First-principles data

## CrScS3 (R-3, no. 148), Lu(Sc), 1 of 6 replaced
PBEsol results
cell spin magnetic moment: 18 Bohr magnetons
largest atomic spin magnetic moment: 2.694 Bohr magnetons